the gas-phase ligand exchange NbCl5 + AlH(CH3)2 → NbHCl4 + Al(CH3)2Cl by r2SCAN-D4//ωB97X-D3(BJ) (remark: not checked against measurements) => transition-state enthalpy at 298 K (relative to the separated reactants, singlet path, step 2 of 2) -108.5 kJ/mol
formation of MoO$_2$I and CH$_3$I from MoO$_2$I$_2$ and CH$_3$ via gas-phase abstraction by PW6B95-D3(BJ)//ωB97X-D3(BJ) (remark: the same calculation in ωB97M-V missed its lab check on activation energies; the saddle lies below the separated products; part of the path wasn't followed, so the barrier may be higher) => transition-state enthalpy at 298 K (relative to the separated reactants, doublet path) 9.7 kJ/mol
homogeneous gas reaction in which CrO$_2$Cl$_2$ and BH$_3$ swap ligands to yield CrH(O)$_2$Cl and BH$_2$Cl by PW6B95-D3(BJ)//ωB97X-D3(BJ) (remark: not checked against measurements) => transition-state enthalpy at 298 K (relative to the separated reactants, singlet path, step 1 of 2) -17.6 kJ/mol
addition reaction MoOF$_4$ + BH$_3$ → MoH(BH$_2$O)F$_4$ in the gas phase by r2SCAN-D4//ωB97X-D3(BJ) (remark: not checked against measurements) => transition-state enthalpy at 298 K (relative to the separated reactants, singlet path, step 1 of 2) -4.7 kJ/mol
gas-phase ligand exchange MoH2Cp2 + AlH3 → MoH3Cp + AlH2Cp by PBE0-D3(BJ)//ωB97X-D3(BJ) (remark: not checked against measurements) => transition-state enthalpy at 298 K (relative to the separated reactants, singlet path, step 1 of 2) 68.7 kJ/mol
the gas-phase ligand exchange Ti(CH3)Cl3 + AlH3 → TiHCl3 + AlH2(CH3) by r2SCAN-D4//ωB97X-D3(BJ) (remark: not checked against measurements; a lower saddle may exist) => transition-state enthalpy at 298 K (relative to the separated reactants, singlet path, step 1 of 2) -2.4 kJ/mol
gas-phase reaction between SiHCl$_3$ and SiH$_2$ yielding the insertion product SiH$_3$SiCl$_3$ by PW6B95-D3(BJ)//ωB97X-D3(BJ) (remark: the same calculation in ωB97M-V missed its lab check on activation energies; part of the path wasn't followed, so the barrier may be higher) => transition-state enthalpy at 298 K (relative to the separated reactants, singlet path, step 2 of 2) -29.2 kJ/mol
homogeneous gas reaction in which MoO$_2$Br$_2$ and BCl$_3$ swap ligands to yield MoO$_2$BrCl and BBrCl$_2$ by ωB97M-V//ωB97X-D3(BJ) (remark: not checked against measurements) => transition-state enthalpy at 298 K (relative to the separated reactants, singlet path, step 2 of 2) 46.9 kJ/mol
homogeneous gas reaction in which SiCl$_4$ and AlH(CH$_3$)$_2$ swap ligands to yield SiHCl$_3$ and Al(CH$_3$)$_2$Cl by PBE0-D3(BJ)//ωB97X-D3(BJ) (remark: not checked against measurements) => transition-state enthalpy at 298 K (relative to the separated reactants, singlet path, step 1 of 2) -8.8 kJ/mol
the gas-phase ligand exchange TaBr5 + AlH3 → TaHBr4 + AlH2Br by PW6B95-D3(BJ)//ωB97X-D3(BJ) (remark: not checked against measurements) => transition-state enthalpy at 298 K (relative to the separated reactants, singlet path, step 2 of 2) -108.1 kJ/mol
the gas-phase ligand exchange Rh(CH2CHCH2)(CO)2 + BH3 → RhH(CO)2 + BH2CH2CHCH2 by CCSD(T)//ωB97X-D3(BJ) (remark: not checked against measurements; its basis overbinds saddles with such heavy atoms, so the barrier is probably too low) => transition-state enthalpy at 298 K (relative to the separated reactants, singlet path, step 1 of 2) -17.1 kJ/mol
gas-phase reaction Hf(CH3O)3Cp + Si(NH2)4 → Hf(CH3O)2(NH2)Cp + Si(NH2)3(OCH3), second reactant: a molecular model of an amino group; surface modeled: silicon nitride by PBE0-D3(BJ)//ωB97X-D3(BJ) (remark: not checked against measurements; another of the model's groups binds in the highest saddle, which may lie too low) => transition-state enthalpy at 298 K (relative to the separated reactants, singlet path, step 2 of 2) -7.7 kJ/mol
gas-phase ligand-exchange pathway from Rh(CH$_2$CHCH$_2$)$_3$ + SiH$_3$N(CH$_3$)$_2$ to Rh(CH$_2$CHCH$_2$)$_2$(N(CH$_3$)$_2$) + SiH$_3$CH$_2$CHCH$_2$ by PW6B95-D3(BJ)//ωB97X-D3(BJ) (remark: not checked against measurements) => transition-state enthalpy at 298 K (relative to the separated reactants, singlet path, step 2 of 2) 119.9 kJ/mol
addition reaction MoO$_2$Cl$_2$ + HCHO → Mo(HCOO)(OH)Cl$_2$ in the gas phase by PBE0-D3(BJ)//ωB97X-D3(BJ) (remark: not checked against measurements) => transition-state enthalpy at 298 K (relative to the separated reactants, triplet path, step 1 of 2) 232.0 kJ/mol
gas-phase ligand exchange Ir(acac)(CO)2 + SiH3N(CH3)2 → Ir(N(CH3)2)(CO)2 + SiH3OC(CH3)(CHC(CH3)(O)), acac: acetylacetonate by PBE0-D3(BJ)//ωB97X-D3(BJ) (remark: not checked against measurements; a far lower saddle may exist) => transition-state enthalpy at 298 K (relative to the separated reactants, singlet path, step 2 of 2) 77.0 kJ/mol
the gas-phase ligand exchange Cu(Me-amd) + AlCl3 → CuCl + Al(Me-amd)Cl2, Me-amd: N,N'-dimethylacetamidinate by PW6B95-D3(BJ)//ωB97X-D3(BJ) (remark: not checked against measurements) => transition-state enthalpy at 298 K (relative to the separated reactants, singlet path, step 2 of 2) -236.9 kJ/mol
homogeneous gas reaction in which InCl$_3$ and Al(C$_2$H$_5$)$_3$ swap ligands to yield In(C$_2$H$_5$)Cl$_2$ and Al(C$_2$H$_5$)$_2$Cl by PBE0-D3(BJ)//ωB97X-D3(BJ) (remark: not checked against measurements; the saddle lies below the separated products; part of the path wasn't followed, so the barrier may be higher) => transition-state enthalpy at 298 K (relative to the separated reactants, singlet path) -120.6 kJ/mol
gas-phase ligand exchange Mo(CH2CHCH2)Cp(CO)2 + BH3 → MoHCp(CO)2 + BH2CH2CHCH2 by PBE0-D3(BJ)//ωB97X-D3(BJ) (remark: not checked against measurements) => transition-state enthalpy at 298 K (relative to the separated reactants, singlet path, step 1 of 2) 32.6 kJ/mol
gas-phase ligand exchange Mo(CH2CHCH2)Cp(CO)2 + AlH3 → MoHCp(CO)2 + AlH2(CH2CHCH2) by r2SCAN-D4//ωB97X-D3(BJ) (remark: not checked against measurements; one step's saddle wasn't found in DFT) => transition-state enthalpy at 298 K (relative to the separated reactants, singlet path, step 1 of 2) 46.9 kJ/mol
gas-phase silylation reaction MoF$_5$ + Si$_2$H$_6$ → Mo(SiH$_3$)F$_4$ + SiH$_3$F by PW6B95-D3(BJ)//ωB97X-D3(BJ) (remark: not checked against measurements; part of the path wasn't followed, so the barrier may be higher) => transition-state enthalpy at 298 K (relative to the separated reactants, doublet path) 11.5 kJ/mol
homogeneous gas reaction in which Rh(CH$_2$CHCH$_2$)$_3$ and AlH(CH$_3$)$_2$ swap ligands to yield RhH(CH$_2$CHCH$_2$)$_2$ and Al(CH$_2$CHCH$_2$)(CH$_3$)$_2$ by PBE0-D3(BJ)//ωB97X-D3(BJ) (remark: not checked against measurements) => transition-state enthalpy at 298 K (relative to the separated reactants, singlet path, step 2 of 2) -48.3 kJ/mol
TiI4 + N2H4 → Ti(NH2NH)I3 + HI (gas-phase protonolysis) by CCSD(T)//ωB97X-D3(BJ) (remark: the same calculation in ωB97M-V missed its lab check on activation energies; its basis overbinds saddles with such heavy atoms, so the barrier is probably too low) => transition-state enthalpy at 298 K (relative to the separated reactants, singlet path, step 1 of 2) -18.0 kJ/mol
homogeneous gas reaction in which MoOCl$_4$ and AlH(CH$_3$)$_2$ swap ligands to yield MoH(O)Cl$_3$ and Al(CH$_3$)$_2$Cl by r2SCAN-D4//ωB97X-D3(BJ) (remark: not checked against measurements; a lower saddle may exist) => transition-state enthalpy at 298 K (relative to the separated reactants, singlet path, step 2 of 2) -108.4 kJ/mol
the gas-phase oxidative addition Co(CO)2(NO) + Si2H6 → Co(SiH3)2(CO)2(NO) by PW6B95-D3(BJ)//ωB97X-D3(BJ) (remark: the same calculation in ωB97M-V missed its lab check on activation energies; spin-contaminated) => transition-state enthalpy at 298 K (relative to the separated reactants, singlet path, step 2 of 2) -9.9 kJ/mol
gas-phase oxidative addition NbCp(CO)3 + H2 → NbH2Cp(CO)3 by PBE0-D3(BJ)//ωB97X-D3(BJ) (remark: the same calculation in ωB97M-V missed its lab check on activation energies) => transition-state enthalpy at 298 K (relative to the separated reactants, singlet path, step 2 of 2) -61.9 kJ/mol
homogeneous gas reaction in which SiF$_4$ and Al(CH$_3$)$_2$Cl swap ligands to yield SiClF$_3$ and Al(CH$_3$)$_2$F by CCSD(T)//ωB97X-D3(BJ) (remark: not checked against measurements) => transition-state enthalpy at 298 K (relative to the separated reactants, singlet path, step 2 of 2) 22.3 kJ/mol
gas-phase abstraction pathway from HfI$_4$ + H to HfI$_3$ + HI by r2SCAN-D4//ωB97X-D3(BJ) (remark: the same calculation in ωB97M-V missed its lab check on activation energies; the saddle lies below the separated products; a lower saddle may exist; part of the path wasn't followed, so the barrier may be higher; strong spin-orbit coupling is left out) => transition-state enthalpy at 298 K (relative to the separated reactants, doublet path) 35.4 kJ/mol
gas-phase ligand exchange Ru(dmpd)2 + Al(CH3)3 → Ru(dmpd)(CH3) + Al(dmpd)(CH3)2, dmpd: 2,4-dimethylpentadienyl by PBE0-D3(BJ)//ωB97X-D3(BJ) (remark: not checked against measurements) => transition-state enthalpy at 298 K (relative to the separated reactants, singlet path, step 1 of 2) 55.8 kJ/mol
the gas-phase ligand exchange BF3 + BCl3 → BClF2 + BCl2F by CCSD(T)//ωB97X-D3(BJ) (remark: not checked against measurements) => transition-state enthalpy at 298 K (relative to the separated reactants, singlet path, step 1 of 2) 65.3 kJ/mol
the gas-phase ligand exchange NbCl5 + Al(C2H5)3 → Nb(C2H5)Cl4 + Al(C2H5)2Cl by PBE0-D3(BJ)//ωB97X-D3(BJ) (remark: not checked against measurements) => transition-state enthalpy at 298 K (relative to the separated reactants, singlet path, step 2 of 2) -74.0 kJ/mol
the gas-phase reaction Ru(C2H5)Cp(CO)2 + SiCl(OSiH3)3 → RuCpCl(CO)2 + Si(OSiH3)3(CH2CH3), second reactant: a molecular model of a chloride; surface modeled: silica by PW6B95-D3(BJ)//ωB97X-D3(BJ) (remark: not checked against measurements) => transition-state enthalpy at 298 K (relative to the separated reactants, singlet path, step 1 of 2) 152.7 kJ/mol
the gas-phase protolysis Pt(MeCp)(CH3)3 + HCl → Pt(MeCp)(CH3)2Cl + CH4 by PW6B95-D3(BJ)//ωB97X-D3(BJ) (remark: the same calculation in ωB97M-V missed its lab check on activation energies; a run didn't converge) => transition-state enthalpy at 298 K (relative to the separated reactants, singlet path, step 1 of 2) 101.3 kJ/mol